Compound & Symmetry & Theory & Spin splitting of the valence band [meV] & Linear spin-splitting coefficient for holes [eV Å] & SOC-induced conduction-band spin splitting [meV] & SOC-induced spin-splitting parameter α (conduction band) [eV Å] \\
\hline
triclinic AgH2As3O9 & P-1, no. 2 & r2SCAN + spin-orbit coupling & 0.00 & 0.00 & 0.00 & 0.00 \\